Computed values

Within WC, sudburyite (PdSb) (P63/mmc) (at 2 GPa) is found to have an electronic DOS in a window of about ±0.2 eV centered on the Fermi energy of 0.453 states/eV per atom and an average electron speed at the Fermi level of 7.617 10⁵ m/s.
Within PBEsol, Ni9Fe2Mn (P4/mmm, no. 123) (under biaxial strain of +0.8% in the (001) plane) is found to have a total magnetic moment per atom of 1.20 μB per atom.
Mn3Pt3Ni2 (P4mm) was studied in LDA (remark: not the ground state; doubtful: it includes the strain energy of another functional's geometry), where its formation enthalpy equals 0.07 eV atom⁻¹.
Within PBEsol, Fe2LiNaF6 (Amm2, no. 38) (under uniaxial strain of -1% in the [001] direction) is found to have a maximum site-projected spin moment of 3.418 Bohr magnetons, a strain-induced change in total energy of 0.249 meV atom⁻¹ and a uniaxial stress (tension positive) of -0.772 GPa.
Within LDA, TiZr2Ba3O9 (P4/mmm, no. 123) (under uniaxial strain of -0.5% in the [110] direction) is found to have a computed energy gap of 1.81 eV.
Within LDA, ScB5N6 (R32, no. 155) is found to have a computed energy gap of 2.17 eV.
Within PBE, NiMoSi (F-43m, no. 216) is found to have a total magnetic moment per atom of 0.53 μB per atom.
Within PET-MAD-S 1.6 (machine-learned potential), inverse perovskite InSc3N (under biaxial strain of -4.5% in the (001) plane) is found to have a lowest zone-center optical phonon frequency (negative if imaginary) of 160.8 cm-1.
Zr2CO (P63/mmc, no. 194) was studied in SevenNet-0 (machine-learned potential), where its polycrystalline shear modulus in the Voigt-Reuss-Hill approximation equals 74.29 GPa, its Young's modulus (Voigt–Reuss–Hill average) equals 197.8 GPa, its C11 equals 321.9 GPa, its C12 equals 126.2 GPa, its C13 equals 128.8 GPa and its C33 equals 346.1 GPa.
Zn6S5Se (P-4m2, no. 115) (under uniaxial strain of +1.5% in the [110] direction) was studied in r2SCAN (remark: doubtful: it includes the strain energy of another functional's geometry), where its strain-induced change in total energy equals 0.160 meV atom⁻¹.
Within PBEsol, BaPdCdCu (F-43m) is found to have an electronic DOS in a window of about ±0.2 eV centered on the Fermi energy of 0.427 states/eV per atom and an average electron speed at the Fermi level of 6.266 10⁵ m/s.
Within WC, Sn2CuAuNi4 (Amm2, no. 38) (under uniaxial strain of +1% in the [100] direction) is found to have an electronic DOS in a window of about ±0.2 eV centered on the Fermi energy of 0.589 states/eV per atom.
CuNa2SbI6 (P4/m) was studied in PBE, where its lowest zone-center optical phonon frequency (negative if imaginary) equals -64.25 cm-1.
Within PBE, cubic SrF2 is found to have an a of 5.864 angstrom, a mass per unit volume of 4.137 g/cm³ and an average distance from each atom to its closest neighbor of 2.539 angstrom. Measurements on it find a = 5.8 Å (fluorite type) and a density of 4.24 g/cm³ (fluorite).
Within MACE-MPA-0 (machine-learned potential), MnAu2 (I4/mmm) (+1.5% biaxial strain in the (001) plane) is found to have a strain-induced change in total energy of 3.202 meV atom⁻¹ and a mean biaxial stress (tension positive) of 1.987 GPa.
Ti2TaHfSi4 (Pmmm, no. 47) was studied in PBEsol, where its volume per atom equals 15.2 A^3/atom.